First-principles data

compound & symmetry & system & functional & remark & result \\
\hline
AlInSrTe4 & P4/nbm, no. 125 & - & HSE06 hybrid DFT & - & formation energy -0.96 eV/atom \\
W4Ti (110) & I4/m, no. 87 & 10.0 Å film & mBEEF & doubtful: it includes the strain energy of another functional's geometry & surface energy 3.87 J/m2 \\
Ir2Fe (100) & C2/m, no. 12 & 9.3 Å film & HSE06 hybrid DFT & not the ground state & work function 4.78 eV \\
Zn2CuMgSe4 (100) & I-42m, no. 121 & 14.0 Å film & r2SCAN meta-GGA & - & surface energy 0.56 J/m2 \\
AlB2-type YSi2 & - & Na-for-Si substitution (Na(Si)), 2.78% Na & HSE03 & - & density of states within about 0.4 eV of the Fermi level 0.462 states/eV per atom \\
ScTi2Zn6 & P6/mmm & (10-10) surface, 19.1 Å film & r2SCAN meta-GGA & - & mean distance to the nearest neighbour 2.584 Å; distance between the film's outermost nuclei 17.36 Å; shortest distance between two atoms 2.403 Å \\
GeSiCSn & I2_12_12_1, no. 24 & N-for-C substitution (N(C)), 1 in 8 & N12 & doubtful: it includes the strain energy of another functional's geometry & substitution energy -0.72 eV \\
GaPd7As2 & I4/mmm, no. 139 & Si-for-Ga substitution (Si(Ga)), 1 in 5 & r2SCAN meta-GGA & - & substitution energy 0.45 eV \\